First-principles data

With r2SCAN, we obtain for MnGeOTe (space group P21/m) a first-order pressure coefficient of the electronic gap of 19.2 meV/GPa, a calculated band gap volume deformation potential of -0.68 eV, a calculated direct-gap volume deformation potential aV of -0.30 eV, a slope of ln(magnetic moment) vs. ln(volume) of 0.21 and an inverse volume compressibility of 35.5 GPa.

Calculations on Sr2Pt4InSn3 (space group P-4m2) with r2SCAN yield an average net Bader charge per Sr atom of 1.46 e, an average net Bader charge per Pt atom of -1.26 e, an average net Bader charge per In atom of 0.54 e and an average net Bader charge per Sn atom of 0.53 e.

Calculations on IrWVTi (space group F-43m) with r2SCAN yield an ε1 at 633 nm of -4.9 and a dielectric loss factor ε″ at 633 nm wavelength of 31.

With r²SCAN+rVV10 shifted to the HSE06 gap, we obtain for C22H30CuN4O14S2 (space group P-1) a direct absorption edge (α = 1 μm⁻¹) of 5.25 eV, a calculated absorption onset relative to the band gap of 1.15 eV, a direct absorption edge (α = 10 μm⁻¹) of 6.23 eV, a direct contribution to the absorption coefficient at 589 nm of 0.00 per μm and an ideal solar cell efficiency for a 0.5 μm thick absorber with direct absorption only of 0.0 %.

With r2SCAN, we obtain for BaMg2PtIn (space group I4mm) a maximum ρλ over the transport axes of 17.6 ×10⁻¹⁶ Ω m².

With r²SCAN+U, we obtain for Na3CeBr6 (space group R3) a cell volume per atom of 32.2 A^3/atom.

Calculations on ScMnRbF6 (space group P312) with r²SCAN+U yield an onset of opposite-spin states below the top of the valence band of 2.95 eV and an absolute difference between majority- and minority-spin CBM energies of 0.36 eV.

Calculations on Y5CsS8 (space group C2/m) with r²SCAN+rVV10 yield a bulk modulus of 44 GPa.